First-principles data

Crystal & Symmetry & lab value & Functional & Remark & ΔE$_{f}$ [eV per atom] \\
\hline
B$_{2}$CaO$_{6}$Sn & No. 167 & - & MACE-MPA-0 (machine-learned potential) & - & -2.57 \\
BiHfTi$_{2}$ & No. 123 & - & LAK & - & 0.02 \\
NbIO4F2 & P1 & - & SCAN+rVV10 & - & -2.02 \\
PtRh$_{2}$Zn & No. 65 & - & MACE-MPA-0 (machine-learned potential) & - & -0.21 \\
AsSeCl & R3m & - & RPA@r2SCAN & doubtful: it includes the strain energy of another functional's geometry & -0.37 \\
Ta$_{3}$VW$_{2}$ & No. 123 & - & PET-OMat-S (machine-learned potential) & - & -0.05 \\
BaMgSe$_{2}$ & No. 194 & - & MACE-MPA-0 (machine-learned potential) & - & -1.54 \\
K$_{2}$MgS$_{4}$Si & No. 121 & - & HSE06 & doubtful: it includes the strain energy of another functional's geometry & -1.28 \\
TaPt2 & I4/mmm & - & r2SCAN & - & -0.81 \\
Ge$_{3}$PbSi$_{2}$ & No. 156 & - & PBEsol & - & 0.20 \\
AlIn$_{2}$N$_{5}$Sc$_{2}$ & No. 160 & - & HSE06 & doubtful: it includes the strain energy of another functional's geometry & -0.94 \\
Ga$_{2}$LiRh & No. 225 & - & PET-OMat-S (machine-learned potential) & - & -0.54 \\
LiNO2 & Imm2, orthorhombic & LiNO2 (phase not stated): formation enthalpy -372.4 kJ/mol, or -0.9649 eV/atom (298 K) & LDA & - & -1.28 \\
CoNbNiSi$_{2}$ & No. 119 & - & PBEsol & - & -0.63 \\
D022 Ni$_{3}$V & No. 139 & - & HSE06 & - & -0.12 \\
As$_{4}$BePbSnZn & No. 82 & - & LDA & doubtful: it includes the strain energy of another functional's geometry & -0.07 \\